Computed values

Within revPBE, Ag2PbSnS4 (C2/m) (remark: doubtful: it includes the strain energy of another functional's geometry) is found to have a heat of formation of -0.19 eV atom⁻¹. NbWCN (Pmn21) was studied in DFT (LDA), where its heat of formation equals -0.80 eV atom⁻¹. Ge3SiO8 (Cmmm) was studied in DFT (PBE) (remark: doubtful: it includes the strain energy of another functional's geometry), where its heat of formation equals -1.81 eV atom⁻¹. Zr3Si5Ge8 (Pmm2) was studied in DFT (r2SCAN) (remark: doubtful: it includes the strain energy of another functional's geometry), where its heat of formation equals 0.21 eV atom⁻¹. Within vdW-DF-cx, Al3As2Sb (P3m1) is found to have a heat of formation of -0.35 eV atom⁻¹. Within MACE-MPA-0 (machine-learned potential), WMo3S6Se2 (Pm) (remark: doubtful: it includes the strain energy of another functional's geometry) is found to have a heat of formation of -0.79 eV atom⁻¹. TiHf2NbO8 (Cmm2) was studied in DFT (PBEsol), where its heat of formation equals -3.24 eV atom⁻¹. Sr2HfPbO6 (I4/m) was studied in SevenNet-0 (machine-learned potential), where its heat of formation equals -2.57 eV atom⁻¹. Within MACE-MPA-0 (machine-learned potential), HZO (HfZrO4) (C2/m) is found to have a heat of formation of -3.55 eV atom⁻¹. ZnB2I8 (P-3m1) was studied in PBE+D3(BJ), where its heat of formation equals -0.24 eV atom⁻¹. TiVSi2 (R-3m) was studied in LAK, where its heat of formation equals -0.13 eV atom⁻¹. Within DFT (r2SCAN), CdBi2O6 (C2/m) (remark: doubtful: it includes the strain energy of another functional's geometry) is found to have a heat of formation of -0.92 eV atom⁻¹. NaLiZr4O8 (F-43m) was studied in DFT (PBE), where its heat of formation equals -2.92 eV atom⁻¹. palladium disulfide (PdS2) (P-3m1) was studied in DFT (PBE) (remark: doubtful: it includes the strain energy of another functional's geometry), where its heat of formation equals -0.18 eV atom⁻¹. Measurements on PdS2 (Pbca) find a formation enthalpy of -81.2 kJ/mol (298 K). FeCo2NiB4 (Pm) was studied in DFT (PBEsol), where its heat of formation equals -0.45 eV atom⁻¹. Within DFT (PBEsol), GaIn3As2Sb2 (P3m1) is found to have a heat of formation of -0.08 eV atom⁻¹.